Calculated properties

compound & space group & method & Poisson's ratio (Hill average) & longitudinal speed of sound in a polycrystal [km/s] & transverse speed of sound in a polycrystal [km/s] & elastic Debye temperature [K] \\
\hline
Sc$_6$Mg$_2$N & Fm$\bar{3}$m & PBEsol & 0.236 & 6.368 & 3.743 & 450.7 \\